Mg₂CuAl, (0001)-cut slab, thickness ≈ 13 Å, indices referred to the ordered cell by DFT-PBEsol -> calculated band gap 0.00 eV